| formula | symmetry | system | functional | result |
|---|---|---|---|---|
| RbBrF2 | R-3m | (0001) biaxial strain, ε = -1.5% | r2SCAN+D3(BJ) | E_strain 0.654 meV/atom; mean in-plane stress (negative in compression) -0.261 GPa |
| Ruddlesden-Popper Ba2ZrO4 | I4/mmm | +6.75% shear strain between [110] and [001] | PET-OMAD-S (machine-learned potential) | E_strain 10.66 meV/atom; shear stress 3.059 GPa |
| CdSnO3 (cadmium metastannate) | P2_1/m | -2.25% axial strain in the [010] direction | r2SCAN | E_strain 4.450 meV/atom; uniaxial stress (+ tensile, − compressive) -4.286 GPa |
| Pb2Sn2SeTe3 | R3m | (0001) biaxial strain, ε = -1% | PBEsol | E_strain 1.346 meV/atom; mean in-plane stress (negative in compression) -0.695 GPa |
| In4Ga3P3As4 | R3m | -3% uniaxial strain along [0001] | PET-OMat-S (machine-learned potential) | E_strain 7.441 meV/atom; uniaxial stress (+ tensile, − compressive) -3.054 GPa |
| L21 Co2FeAl | - | +1.5% axial strain in the [111] direction | SevenNet-0 (machine-learned potential) | E_strain 1.858 meV/atom; uniaxial stress (+ tensile, − compressive) 3.348 GPa |
| KNaTa2O6 | Fm-3m | (001) biaxial strain, ε = -3% | r2SCAN | E_strain 42.02 meV/atom; mean in-plane stress (negative in compression) -18.84 GPa |
| In4NP3 | R3m | +2% biaxial strain in the (0001) plane | PBEsol | E_strain 7.575 meV/atom; mean in-plane stress (negative in compression) 2.630 GPa |